First-principles data

cyclo[CH(O)CHCHCHCH]* on Mo(321) was studied in rev-vdW-DF2, where its shortest bond from adsorbate O to surface Mo equals 2.09 Å, its shortest bond from adsorbate C to surface Mo equals 2.22 Å, its O-C bond length within the adsorbate equals 1.47 Å and its longest C-C bond length within the adsorbate equals 1.59 Å.